La-substituted polar orthorhombic HfO$_{2}$ with La on 6.25% of cation sites and 1.56% of the O sites vacant to compensate it, (111) film at +2% biaxial strain, one quasi-random Hf30La2O63 cell, uniform polarization reversal with oxygen crossing the cation planes, through Pbcm by HSE06 on r2SCAN+rVV10 geometries (remark: not checked against measurements) -> polarization switching barrier 186.2 meV per formula unit
wurtzite GaN with In on 16.7% of the cation sites, (0001) film at +1% biaxial strain, one quasi-random Ga40In8N48 cell, uniform polarization reversal through the layered hexagonal structure by HSE06 on r2SCAN+rVV10 geometries (remark: not checked against measurements) -> polarization switching barrier 506.8 meV per formula unit
Sc,H-codoped polar orthorhombic HfO$_{2}$ (Pca2₁) with Sc on 6.25% of cation sites and H on 3.12% of anion sites, stress-free, one quasi-random Hf30Sc2O62H2 cell, lowest unconstrained path found for polarization reversal in 32 formula units by PBEsol (remark: not checked against measurements) -> polarization switching barrier 49.3 meV per formula unit
(Zn, Zr)-codoped w-AlN with Zn on 8.33% and Zr on 8.33% of cation sites, (0001) film at +3% biaxial strain, one quasi-random Al40Zn4Zr4N48 cell, lowest unconstrained path found for polarization reversal in 48 formula units by r2SCAN (remark: not checked against measurements) -> polarization switching barrier 66.1 meV per formula unit
polar orthorhombic (Pca21) Hf0.5Zr0.5O2 with Mg on 6.25% of the cation sites and Ta on 12.5% of the cation sites, stress-free, one quasi-random Hf13Zr13Ta4Mg2O64 cell, uniform polarization reversal with oxygen crossing the cation planes, through Pbcm by r2SCAN+rVV10 (remark: not checked against measurements) -> polarization switching barrier 153.0 meV per formula unit, reaction energy of polarization switching, E$_{final}$ − E$_{initial}$, without dopant rearrangement 4.2 meV per formula unit, P$_{s}$ = ΔP/2 along the c axis 69.5 μC/cm²
(Mg, Hf)-codoped w-GaN with Mg on 8.33% and Hf on 8.33% of cation sites, (0001) film at 0% biaxial strain, one quasi-random Ga40Mg4Hf4N48 cell, lowest unconstrained path found for polarization reversal in 48 formula units by LDA (remark: not checked against measurements) -> polarization switching barrier 103.7 meV per formula unit
Er-substituted polar orthorhombic ZrO$_{2}$ with Er on 6.25% of cation sites and 1.56% of the O sites vacant to compensate it, (111) film at +2% biaxial strain, one quasi-random Zr30Er2O63 cell, uniform polarization reversal through the tetragonal structure by LDA (remark: not checked against measurements) -> polarization switching barrier 19.1 meV per formula unit, reaction energy of polarization switching, E$_{final}$ − E$_{initial}$, without dopant rearrangement 9.2 meV per formula unit, P$_{s}$ = ΔP/2 along the c axis 45.3 μC/cm²
o-HfO$_{2}$ (Pca2₁, polar) with 3.12% of O sites vacant and uncompensated, (001) film at +2% biaxial strain, Hf32O62 cell, lowest unconstrained path found for polarization reversal in 32 formula units by LDA (remark: not checked against measurements; the path passes a structure below both polar states; the saddle is unconfirmed; its saddle is one of uniform reversal; a path that begins at a vacancy wasn't tried) -> polarization switching barrier 39.4 meV per formula unit
polar orthorhombic (Pca21) Hf0.5Zr0.5O2 with Be on 3.12% of the cation sites and compensating vacancies on 1.56% of the O sites, (111) film at -2% biaxial strain, one quasi-random Zr16Hf15BeO63 cell, uniform polarization reversal through the tetragonal structure by HSE06 on r2SCAN+rVV10 geometries (remark: not checked against measurements; the tetragonal structure is distorted) -> polarization switching barrier 29.1 meV per formula unit
Pca2_1 HfO$_{2}$:Sr with 3.12% Sr on the cation sublattice and 1.56% compensating plus 3.12% uncompensated V_O on the O sublattice, stress-free, one quasi-random Hf31SrO61 cell, uniform polarization reversal through the tetragonal structure by HSE06 on r2SCAN+rVV10 geometries (remark: not checked against measurements) -> polarization switching barrier 64.8 meV per formula unit
ZrO$_{2}$:(Mg,Nb) in the polar Pca2₁ phase, on 6.25% and 12.5% of cation sites respectively, stress-free, one quasi-random Zr26Nb4Mg2O64 cell, uniform polarization reversal with the polar and spacer layers swapping roles by r2SCAN+rVV10 (remark: not checked against measurements; the band's highest image may be no saddle; another path to the same state is lower) -> polarization switching barrier 71.9 meV per formula unit
wz-Al$_{0.75}$Sc$_{0.25}$N alloyed with As at an anion fraction of 2.08%, stress-free, one quasi-random Al36Sc12N47As cell, lowest unconstrained path found for polarization reversal in 48 formula units by HSE06 on r2SCAN+rVV10 geometries (remark: not checked against measurements) -> polarization switching barrier 65.0 meV per formula unit
polar orthorhombic (Pca21) Hf0.5Zr0.5O2 with Sc on 12.5% of the cation sites and compensating vacancies on 3.12% of the O sites, (001) film at +2% biaxial strain, one quasi-random Hf14Zr14Sc4O62 cell, uniform polarization reversal through the tetragonal structure by HSE06 on r2SCAN+rVV10 geometries (remark: not checked against measurements; the tetragonal structure is distorted) -> polarization switching barrier 22.7 meV per formula unit
polar orthorhombic (Pca21) ZrO2 with N on 1.56% of the anion sites and F on 1.56% of the anion sites, stress-free, Zr32O62NF cell, uniform polarization reversal through the tetragonal structure by HSE06 on r2SCAN+rVV10 geometries (remark: not checked against measurements) -> polarization switching barrier 42.7 meV per formula unit
(Ca, Zr)-codoped w-AlN with Ca on 16.7% and Zr on 16.7% of cation sites, (0001) film at +1% biaxial strain, one quasi-random Al32Ca8Zr8N48 cell, uniform polarization reversal through the layered hexagonal structure by HSE06 on r2SCAN+rVV10 geometries (remark: not checked against measurements) -> polarization switching barrier 248.9 meV per formula unit
Sc-substituted polar orthorhombic Hf$_{0.25}$Zr$_{0.75}$O$_{2}$ with Sc on 6.25% of cation sites and 1.56% of the O sites vacant to compensate it, stress-free, one quasi-random Zr23Hf7Sc2O63 cell, uniform polarization reversal with the polar and spacer layers swapping roles by r2SCAN (remark: not checked against measurements) -> polarization switching barrier 41.1 meV per formula unit, reaction energy of polarization switching, E$_{final}$ − E$_{initial}$, without dopant rearrangement 12.2 meV per formula unit, P$_{s}$ = ΔP/2 along the c axis 47.7 μC/cm²
polar orthorhombic (Pca21) ZrO2 with Al on 6.25% of the cation sites and compensating vacancies on 1.56% of the O sites, with the dopants filling adjacent cation planes in turn, normal to the polar phase's c axis, stress-free, Zr30Al2O63 cell, uniform polarization reversal with oxygen crossing the cation planes, through Pbcm by LDA (remark: not checked against measurements) -> polarization switching barrier 104.1 meV per formula unit, reaction energy of polarization switching, E$_{final}$ − E$_{initial}$, without dopant rearrangement -0.1 meV per formula unit, P$_{s}$ = ΔP/2 along the c axis 68.9 μC/cm²
polar orthorhombic (Pca21) ZrO2 with Mg on 6.25% of the cation sites and Ta on 12.5% of the cation sites, stress-free, one quasi-random Zr26Ta4Mg2O64 cell, uniform polarization reversal through the tetragonal structure by r2SCAN+rVV10 (remark: not checked against measurements) -> polarization switching barrier 38.1 meV per formula unit, reaction energy of polarization switching, E$_{final}$ − E$_{initial}$, without dopant rearrangement -6.8 meV per formula unit, P$_{s}$ = ΔP/2 along the c axis 51.9 μC/cm²
wurtzite AlN with Y on 16.7% of the cation sites, with the dopants confined to every second basal plane, stress-free, Al40Y8N48 cell, lowest unconstrained path found for polarization reversal in 48 formula units by HSE06 on r2SCAN+rVV10 geometries (remark: not checked against measurements) -> polarization switching barrier 67.5 meV per formula unit
polar orthorhombic (Pca21) ZrO2 with Ba on 6.25% of the cation sites and compensating vacancies on 3.12% of the O sites, (001) film at -2% biaxial strain, one quasi-random Zr30Ba2O62 cell, lowest unconstrained path found for polarization reversal in 32 formula units by PBEsol (remark: not checked against measurements; the path passes a structure below both polar states) -> polarization switching barrier 10.5 meV per formula unit
Eu-substituted polar orthorhombic HfO$_{2}$ with Eu on 6.25% of cation sites and 1.56% of the O sites vacant to compensate it, stress-free, one quasi-random Hf30Eu2O63 cell, lowest unconstrained path found for polarization reversal in 32 formula units by LDA (remark: not checked against measurements) -> polarization switching barrier 47.4 meV per formula unit
polar orthorhombic (Pca21) HfO2 with In on 6.25% of the cation sites and compensating vacancies on 1.56% of the O sites, (001) film at 0% biaxial strain, one quasi-random Hf30In2O63 cell, uniform polarization reversal with the polar and spacer layers swapping roles by LDA (remark: not checked against measurements) -> polarization switching barrier 65.0 meV per formula unit, reaction energy of polarization switching, E$_{final}$ − E$_{initial}$, without dopant rearrangement 9.8 meV per formula unit, P$_{s}$ = ΔP/2 along the c axis 53.0 μC/cm²
Ba-substituted polar orthorhombic Hf$_{0.5}$Zr$_{0.5}$O$_{2}$ with Ba on 3.12% of cation sites and 1.56% of the O sites vacant to compensate it, (001) film at 0% biaxial strain, one quasi-random Zr16Hf15BaO63 cell, uniform polarization reversal with oxygen crossing the cation planes, through Pbcm by r2SCAN (remark: not checked against measurements) -> polarization switching barrier 156.8 meV per formula unit, reaction energy of polarization switching, E$_{final}$ − E$_{initial}$, without dopant rearrangement 0.8 meV per formula unit, P$_{s}$ = ΔP/2 along the c axis 65.4 μC/cm²
(Sr, Sn)-codoped w-GaN with Sr on 12.5% and Sn on 12.5% of cation sites, stress-free, one quasi-random Ga36Sr6Sn6N48 cell, uniform polarization reversal through the layered hexagonal structure by r2SCAN+rVV10 (remark: not checked against measurements) -> polarization switching barrier 382.5 meV per formula unit, reaction energy of polarization switching, E$_{final}$ − E$_{initial}$, without dopant rearrangement -6.7 meV per formula unit, P$_{s}$ = ΔP/2 along the c axis 120.8 μC/cm²
polar orthorhombic (Pca21) ZrO$_{2}$ with S on 3.12% of the anion sites, stress-free, Zr32O62S2 cell, uniform polarization reversal with oxygen crossing the cation planes, through Pbcm by HSE06 on r2SCAN+rVV10 geometries (remark: not checked against measurements) -> polarization switching barrier 112.2 meV per formula unit
(Ca, Sn)-codoped w-GaN with Ca on 12.5% and Sn on 12.5% of cation sites, stress-free, one quasi-random Ga36Ca6Sn6N48 cell, lowest unconstrained path found for polarization reversal in 48 formula units by r2SCAN+rVV10 (remark: not checked against measurements) -> polarization switching barrier 83.1 meV per formula unit
HfO$_{2}$:(Y,Nb) in the polar Pca2₁ phase, on 6.25% and 6.25% of cation sites respectively, (001) film at -2% biaxial strain, one quasi-random Hf28Y2Nb2O64 cell, uniform polarization reversal with oxygen crossing the cation planes, through Pbcm by LDA (remark: not checked against measurements) -> polarization switching barrier 136.6 meV per formula unit, reaction energy of polarization switching, E$_{final}$ − E$_{initial}$, without dopant rearrangement 0.6 meV per formula unit, P$_{s}$ = ΔP/2 along the c axis 67.0 μC/cm²
(Mg, Hf)-codoped w-AlN with Mg on 8.33% and Hf on 8.33% of cation sites, (0001) film at +1% biaxial strain, one quasi-random Al40Mg4Hf4N48 cell, lowest unconstrained path found for polarization reversal in 48 formula units by r2SCAN (remark: not checked against measurements) -> polarization switching barrier 74.5 meV per formula unit
HfO$_{2}$:(Sr,Nb) in the polar Pca2₁ phase, on 3.12% and 6.25% of cation sites respectively, stress-free, one quasi-random Hf29Nb2SrO64 cell, uniform polarization reversal with oxygen crossing the cation planes, through Pbcm by LDA (remark: not checked against measurements) -> polarization switching barrier 150.5 meV per formula unit, reaction energy of polarization switching, E$_{final}$ − E$_{initial}$, without dopant rearrangement -0.6 meV per formula unit, P$_{s}$ = ΔP/2 along the c axis 66.8 μC/cm²
(Mg, Ge)-codoped w-GaN with Mg on 16.7% and Ge on 16.7% of cation sites, stress-free, one quasi-random Ga32Mg8Ge8N48 cell, lowest unconstrained path found for polarization reversal in 48 formula units by r2SCAN+rVV10 (remark: not checked against measurements) -> polarization switching barrier 106.4 meV per formula unit
Ba-substituted polar orthorhombic HfO$_{2}$ with Ba on 6.25% of cation sites and 3.12% of the O sites vacant to compensate it, (001) film at 0% biaxial strain, one quasi-random Hf30Ba2O62 cell, lowest unconstrained path found for polarization reversal in 32 formula units by HSE06 on r2SCAN+rVV10 geometries (remark: not checked against measurements) -> polarization switching barrier 31.7 meV per formula unit
wurtzite ZnS with Ca on 4.17% of the cation sites, stress-free, one quasi-random Zn46Ca2S48 cell, lowest unconstrained path found for polarization reversal in 48 formula units by r2SCAN+rVV10 (remark: not checked against measurements) -> polarization switching barrier 79.0 meV per formula unit